Computed values

According to DFT-r2SCAN, a Ge7 Hf6 Ni16(111) slab [Fm-3m] (without spin polarization) has a surface formation energy of 2.18 J/m².

According to r2SCAN+rVV10, a Ca11 Cd1 F12 O12 W2(010) slab [P1] has a surface formation energy of 0.94 J/m².